## β-Si<sub>3</sub>N<sub>4</sub> [P6<sub>3</sub>/m], antimony at the nitrogen position, charge -3, spin 1/2, on the N site with 3 Si at a mean 1.74 Å, about C1 symmetry, nucleus: N with 3 Si at 1.71 to 1.82 Å, 4.61 Å from the atom with the most spin
HSE results
remark: this charge is never the stable one
a<sub>iso</sub>(¹⁴N): 11.3 MHz
dipolar hyperfine coupling T of ¹⁴N (A∥ = A<sub>iso</sub> + 2T): 1.17 MHz
e²Qq/h (¹⁴N): -2.32 MHz
quadrupole asymmetry parameter: 0.29
atomic spin population (Voronoi partitioning): 0.029 electrons
PAW-sphere s spin population of the atom: 0.004 electrons